Computed values

Q: What does DFT-r2SCAN give for monoclinic Hf3YN4 (space group C2/m)?
A: The magnetic moment is 0.00 μB/atom.